Calculated properties

Crystal	Space group	Functional	Remark	Result
cubic Ag₃S₄TlZr	#215	HSE	-	ν (Hill average) 0.391; longitudinal wave speed c_L in a polycrystal 2.946 km/s; polycrystalline shear wave velocity 1.248 km/s; Debye temperature Θ_D from the average sound velocity 138.4 K
trigonal As₂Ga₂InSb	#156	GGA-PBEsol	doubtful: two programs disagree under PBEsol	ν (Hill average) 0.273; estimated Vickers hardness (empirical correlation) 4.640 GPa; polycrystalline shear wave velocity 2.368 km/s; Debye temperature Θ_D from the average sound velocity 263.0 K